Simulation summary

Compound; Space group; Case; Theory; Energy of adsorption of H2O at a metal or metalloid ion site [eV]; Energy of adsorption of NH3 at a metal or metalloid ion site [eV]; E_ads(H2O) − E_ads(NH3) on a metal or metalloid ion [eV]
TiO2; #139; (110)-oriented surface, on: cation; DFT (r2SCAN); -0.59; -0.74; 0.16